Simulation summary

With spin-polarised G0W0 from r2SCAN, we obtain for Ni2Mg5O8 (Immm, orthorhombic) (start: r²SCAN) a margin from the conduction edge up to the lowest empty d level by G0W0 from r2SCAN of 0.00 eV.
With spin-polarised G0W0 from r2SCAN, we obtain for double perovskite OsFeCa2O6 (P2_1/c, monoclinic) (start: r²SCAN) a margin from the conduction edge up to the lowest empty d level by G0W0 from r2SCAN of 0.00 eV.
With spin-polarised G0W0 from r2SCAN, we obtain for Ni2MoO4 (Fd-3m) (start: r²SCAN) a margin from the conduction edge up to the lowest empty d level by G0W0 from r2SCAN of 0.00 eV.
With spin-polarised G0W0 from r2SCAN, we obtain for CuLi2O2 (Immm, orthorhombic) (start: r²SCAN) a margin from the conduction edge up to the lowest empty d level by G0W0 from r2SCAN of 0.00 eV.
Calculations on VAs2O6 (P-31m, trigonal) (start: r²SCAN) with spin-polarised G0W0 from r2SCAN yield a margin from the conduction edge up to the lowest empty d level by G0W0 from r2SCAN of 2.56 eV.
Calculations on calcite-type VBO3 (R-3c, rhombohedral) (start: r²SCAN) with spin-polarised G0W0 from r2SCAN yield a margin from the conduction edge up to the lowest empty d level by G0W0 from r2SCAN of 0.00 eV.
With spin-polarised G0W0 from r2SCAN, we obtain for V2SiO4 (Fd-3m, cubic) (start: r²SCAN) a margin from the conduction edge up to the lowest empty d level by G0W0 from r2SCAN of 0.00 eV.
Calculations on RuGaO4 (I4_1md, tetragonal) (start: r²SCAN) with spin-polarised G0W0 from r2SCAN yield a margin from the conduction edge up to the lowest empty d level by G0W0 from r2SCAN of 0.00 eV.